DFT results

- AuPS$_{2}$ in Pm, monoclinic, two-dimensional (2D) nanosheet, number of layers: 2: DFT (LDA) (remark: doubtful) ionization potential 4.7 eV
- TaW3SSe7 in Pm, neutral Se interstitial, 24-atom cell: r²SCAN+rVV10 (remark: doubtful: the cells may differ in a second way, such as a distortion that only some of them made, so their differences needn't come from the stated change) density of electronic states g(E) within roughly 0.4 eV on either side of the Fermi level 0.232 states/eV per atom